Simulation summary

crystal	space group	system	method	calculated energy gap [eV]	lab value
Ca6Se3O2	C2/m	(001) biaxial strain, ε = -0.5%	GW (G0W0@HSE06)	1.39	-
Ca2GaIO6	R3	-	LAK	3.66	-
Ba2H2AtCl	P4mm	-	PBEsol0	4.71	-
barium zinc germanide (BaZn2Ge2)	I4/mmm	-	HSE	0.00	-
InAl3AsSb3	Cm	under an applied pressure of 2 GPa	PBEsol+D3(BJ)	0.43	-
Zn2Cd4SeTe5	P3m1	(0001) biaxial strain, ε = +1.5%	r2SCAN50	3.64	-
tantalum mononitride	I41md	(001) biaxial strain, ε = +0.8%	HSE	1.05	unstrained TaN (ε, hexagonal B35): band gap = 0 eV (a metal, no gap)
B2NP	Pmn21	-	B1WC	1.19	-